H2O2 adsorbed on the clean m-HfO2(001) surface, associative (non-dissociative) adsorption at 0.95 nm⁻² | r2SCAN+rVV10 (remark: the surface is metastable, as it has a lower form; at best metastable, as a reacted form is lower in r2SCAN+rVV10; a bond of the surface opens) | net charge of the adsorbed species by Bader partitioning: -0.01 e | adsorption-induced vacuum level shift: -0.25 eV
Ni(CH2CHCH2)Cp adsorbed on Si-terminated NiSi2(111) precovered with 15.6 Ni per nm², slab cell with a surface area of 1.15 nm² | rev-vdW-DF2 | net charge of the adsorbed species by Bader analysis: -0.56 e | adsorption-induced work function change: -0.86 eV | harmonic ν_max of the adsorbate: 3097 1/cm
Si2H6 coadsorbed with a pre-existing C6H6 adlayer (1.7 per nm²) on Si-terminated C54-TiSi2(111), slab cell with a surface area of 1.82 nm² | rev-vdW-DF2 (remark: an adsorbed state may be short-lived; it may split as it lands) | net charge of the adsorbed species by Bader analysis: -0.60 e | adsorption-induced work function change: 0.14 eV | harmonic ν_max of the adsorbate: 2128 1/cm
MoCp2Cl2 adsorbed on Mo(110) precovered with 14.3 Al per nm², 1.75 nm² cell | rev-vdW-DF2 | net charge of the adsorbed species by Bader analysis: -0.75 e | adsorption-induced work function change: -1.38 eV | harmonic ν_max of the adsorbate: 3165 1/cm
Al(N(CH3)2) adsorbed on Al/Co-terminated CoAl(110) precovered with 14.3 Al per nm², slab cell with a surface area of 0.91 nm² | rev-vdW-DF2 | net charge of the adsorbed species by Bader analysis: -0.35 e | adsorption-induced work function change: -0.79 eV | harmonic ν_max of the adsorbate: 2991 1/cm
SiH2I adsorbed on Ni/Si-terminated NiSi(111) precovered with 1.9 Me-amd per nm², 1.54 nm² cell, Me-amd: N,N'-dimethylacetamidinate | rev-vdW-DF2 (remark: the layer rearranges into a higher form than its reference, and a lower one may exist; the search may have missed a lower arrangement of the layer) | net charge of the adsorbed species by Bader analysis: -0.31 e | adsorption-induced work function change: 0.34 eV | harmonic ν_max of the adsorbate: 2132 1/cm
Al(CH2CHCH2)* on Al-terminated Ni2Al3(10-11) | rev-vdW-DF2 | net charge of the adsorbed species by Bader analysis: -1.08 e | change in work function due to adsorption of one adsorbate per 1.21 nm²: 0.22 eV | harmonic ν_max of the adsorbate: 3012 1/cm
Ru(cymene)(tmm) adsorbed on Ru(0001) precovered with 5.0 O per nm², 1.59 nm² cell, cymene: p-cymene, tmm: trimethylenemethane | rev-vdW-DF2 | net charge of the adsorbed species by Bader analysis: 0.30 e | adsorption-induced work function change: -1.68 eV | harmonic ν_max of the adsorbate: 3143 1/cm
CHOH(ad) on a Rh(111) slab preloaded with 1.9 acac ligands per nm², 1.57 nm² cell, acac: acetylacetonate | rev-vdW-DF2 | net charge of the adsorbed species by Bader analysis: -0.14 e | adsorption-induced work function change: -0.08 eV | harmonic ν_max of the adsorbate: 2897 1/cm
cyclo[C(CH2O)CHCHCHCH] adsorbed on Ir(100) | rev-vdW-DF2 | net charge of the adsorbed species by Bader analysis: -0.60 e | change in work function due to adsorption of one adsorbate per 1.19 nm²: -1.11 eV | harmonic ν_max of the adsorbate: 3057 1/cm
Al(MeCp)(CH3) adsorbed on Al-terminated D023-ZrAl3(110) | rev-vdW-DF2 (remark: some starts fell apart, so it may be short-lived) | net charge of the adsorbed species by Bader analysis: -0.46 e | change in work function due to adsorption of one adsorbate per 1.47 nm²: -0.33 eV | harmonic ν_max of the adsorbate: 3120 1/cm
NO adsorbed at the bare (10-10) facet of GaN, associative (non-dissociative) adsorption at 1.01 nm⁻² | r2SCAN+rVV10 | net charge of the adsorbed species by Bader partitioning: -0.67 e | adsorption-induced vacuum level shift: 0.73 eV | adsorbate magnetic moment, Hirshfeld spin analysis, magnitude: 0.84 Bohr magnetons
cyclo[C(CH)CHCHCHCH] adsorbed on Hf/N-terminated HfN(100) | rev-vdW-DF2 | net charge of the adsorbed species by Bader analysis: -1.59 e | change in work function due to adsorption of one adsorbate per 1.03 nm²: 0.42 eV | harmonic ν_max of the adsorbate: 3127 1/cm
TaCl4 adsorbed on Al-terminated Al3Ta(110) precovered with 4.3 I per nm², slab cell with a surface area of 1.4 nm² | rev-vdW-DF2 (remark: the layer rearranges into a higher form than its reference, and a lower one may exist; an adsorbed state may be short-lived) | net charge of the adsorbed species by Bader analysis: -1.35 e | adsorption-induced work function change: -0.03 eV | harmonic ν_max of the adsorbate: 336 1/cm
adsorbed SiF on tetragonal WSi2(112) (Si termination, 12.1 O/nm² preadsorbed), slab cell with a surface area of 1.24 nm² | rev-vdW-DF2 (remark: the surface itself rearranges; the layer rearranges into a higher form than its reference, and a lower one may exist; an adsorbed state may be short-lived; may include a further rebuilding of the surface) | net charge of the adsorbed species by Bader analysis: -0.05 e | adsorption-induced work function change: 0.26 eV | harmonic ν_max of the adsorbate: 802 1/cm
SiH2CH3 adsorbed on Si-terminated NbSi2(10-12) precovered with 5.2 I per nm², slab cell with a surface area of 1.53 nm² | rev-vdW-DF2 (remark: the layer rearranges into a higher form than its reference, and a lower one may exist) | net charge of the adsorbed species by Bader analysis: -0.32 e | adsorption-induced work function change: 0.09 eV | harmonic ν_max of the adsorbate: 3050 1/cm
Ni(CH2CHCH2)2 on the Ni-terminated (100) surface of δ-Ni2Si (axes b < a < c) bearing 6.7 CH3 species per nm², slab cell with a surface area of 1.05 nm² | rev-vdW-DF2 | net charge of the adsorbed species by Bader analysis: 0.00 e | adsorption-induced work function change: -0.18 eV | harmonic ν_max of the adsorbate: 3110 1/cm
atomic Cl adsorbed on Si-terminated PtSi(011) (axes b < a < c) precovered with 7.6 Pt per nm², 1.58 nm² cell | rev-vdW-DF2 (remark: the surface itself rearranges; the layer has a lower arrangement that the search missed) | net charge of the adsorbed species by Bader analysis: -0.71 e | adsorption-induced work function change: 0.04 eV | harmonic ν_max of the adsorbate: 337 1/cm
(benzene)(1,3-cyclohexadiene)ruthenium adsorbed on bare Cu2O(111), coverage 0.81 per nm², intact | r2SCAN+rVV10 (remark: partly dissociated, with a bond stretched by over 18%; the surface is metastable, as it has a lower form) | net charge of the adsorbed species by Bader partitioning: 0.15 e | adsorption-induced vacuum level shift: -1.06 eV
NO on the pristine bixbyite In2O3 (111) surface, associative (non-dissociative) adsorption at 0.56 nm⁻² | r2SCAN+rVV10 (remark: a self-trapped state could be lower; the gap nearly closes, so it's sensitive to the cell and method) | net charge of the adsorbed species by Bader partitioning: 0.01 e | adsorption-induced vacuum level shift: -0.18 eV | adsorbate magnetic moment, Hirshfeld spin analysis, magnitude: 0.00 Bohr magnetons
Cu(dmap)2 adsorbed on Al-terminated θ-CuAl2(001) precovered with 10.9 O per nm², 1.83 nm² cell, dmap: 1-dimethylamino-2-propoxide | rev-vdW-DF2 (remark: the surface itself rearranges; the layer rearranges into a higher form than its reference, and a lower one may exist; an adsorbed state may be short-lived; it may split as it lands; the layer has a lower arrangement that the search missed) | net charge of the adsorbed species by Bader analysis: -0.84 e | adsorption-induced work function change: -0.91 eV | harmonic ν_max of the adsorbate: 3068 1/cm
F adatom on Al/Ir-terminated IrAl(110) with 15.6 Al per nm² preadsorbed, slab cell with a surface area of 1.02 nm² | rev-vdW-DF2 (remark: the surface itself rearranges) | net charge of the adsorbed species by Bader analysis: -0.89 e | adsorption-induced work function change: 0.60 eV | harmonic ν_max of the adsorbate: 584 1/cm
Rh(C2H4) adsorbed on Al/Rh-terminated RhAl(110) precovered with 11.9 Al per nm², 1.01 nm² cell | rev-vdW-DF2 | net charge of the adsorbed species by Bader analysis: -1.49 e | adsorption-induced work function change: -0.49 eV | harmonic ν_max of the adsorbate: 3115 1/cm
SiH3CH3 adsorbed on Si-terminated TaSi2(10-12) precovered with 9.2 Cl per nm², 1.53 nm² cell | rev-vdW-DF2 (remark: the surface itself rearranges; the layer has a lower arrangement that the search missed; may include a further rebuilding of the surface; the layer is metastable) | net charge of the adsorbed species by Bader analysis: 0.01 e | adsorption-induced work function change: 0.02 eV | harmonic ν_max of the adsorbate: 3031 1/cm
CHC(C)NH2 adsorbate on the Co/Si-terminated CoSi2(110) facet | rev-vdW-DF2 | net charge of the adsorbed species by Bader analysis: -1.94 e | change in work function due to adsorption of one adsorbate per 1.21 nm²: -0.62 eV | harmonic ν_max of the adsorbate: 3573 1/cm
CHCHCCHCH* on Al-terminated NiAl(100) | rev-vdW-DF2 | net charge of the adsorbed species by Bader analysis: -3.14 e | change in work function due to adsorption of one adsorbate per 1.0 nm²: -0.43 eV | harmonic ν_max of the adsorbate: 2978 1/cm
EtOH adsorbed on bare TaC(100), associative (non-dissociative) adsorption at 0.78 nm⁻² | r2SCAN+rVV10 | net charge of the adsorbed species by Bader partitioning: 0.00 e | work function change upon adsorption: -0.63 eV
ZrCp(NMe2)3 adsorbed on bare β-Si3N4(0001), associative (non-dissociative) adsorption at 0.67 nm⁻² | r2SCAN+rVV10 (remark: partly dissociated, with a bond stretched by over 18%; the surface is metastable, as it has a lower form) | net charge of the adsorbed species by Bader partitioning: -0.37 e | adsorption-induced vacuum level shift: -0.64 eV
Ta(NtBu)(NEt2)3 adsorbed on a free monolayer of WS2, associative (non-dissociative) adsorption at 0.72 nm⁻² | r2SCAN+rVV10 | net charge of the adsorbed species by Bader partitioning: 0.01 e | adsorption-induced vacuum level shift: -0.24 eV
Pt(111) with adsorbed cyclo-CCHCH(O)CHCH | rev-vdW-DF2 | net charge of the adsorbed species by Bader analysis: -0.33 e | change in work function due to adsorption of one adsorbate per 1.29 nm²: -0.75 eV | harmonic ν_max of the adsorbate: 3098 1/cm
Co(CO)4 adsorbate on the CoSi(100) slab with mixed Co–Si termination and a pre-existing adlayer of 5.1 CH3 units per nm², slab cell with a surface area of 1.17 nm² | rev-vdW-DF2 (remark: a pose with a barely broken bond is lower; an adsorbed state may be short-lived; it may split as it lands) | net charge of the adsorbed species by Bader analysis: -0.61 e | adsorption-induced work function change: 1.08 eV | harmonic ν_max of the adsorbate: 2004 1/cm
Ti(HCl)CpNCl2 adsorbed on N/Ti-terminated TiN(100) | rev-vdW-DF2 (remark: some starts fell apart, so it may be short-lived) | net charge of the adsorbed species by Bader analysis: -1.41 e | change in work function due to adsorption of one adsorbate per 1.34 nm²: 0.87 eV | harmonic ν_max of the adsorbate: 3121 1/cm